- Al(111) surface carrying 14.5 adsorbed chlorine atoms per nm², with no termination before adsorption, 0.83 nm² cell: r²SCAN+rVV10 (remark: a rebuilt layer, which a real surface needn't reach) average Bader atomic charge before the modification, for lifted surface Al bonded to 4 of the added Cl 0.01 e, mean Bader charge after the modification, lifted surface Al bonded to 4 Cl of the added atoms 2.47 e
- initially bare anatase TiO2(101), after adsorbing 3.4 HF per nm², 1.16 nm² cell: r²SCAN+rVV10 (remark: a rebuilt layer, which a real surface needn't reach) average Bader charge, before surface modification, on surface O atoms that receive 1 added H -1.04 e, mean Bader charge of surface O bonded to 1 added H, after modification -1.22 e, mean O–Ti back-bond length before modification, for back bonds that stay intact, surface O bonded to 1 of the added H 1.829 Å, mean O–Ti back-bond length after modification, intact back bonds of surface O bonded to 1 added H 1.993 Å
- amorphous SiO2 with free OH (rearranged, 5.5 HF adsorbed per nm²), 1.45 nm² cell: r²SCAN+rVV10 (remark: a rebuilt layer, which a real surface needn't reach; one patch of a glass that a learned potential made) average Bader charge, before surface modification, on surface Si atoms that receive 1 added F 3.34 e, mean Bader charge of surface Si bonded to 1 added F, after modification 3.37 e, mean Si–O back-bond length before modification, for back bonds that stay intact, surface Si bonded to 1 of the added F 1.641 Å, mean Si–O back-bond length after modification, intact back bonds of surface Si bonded to 1 added F 1.606 Å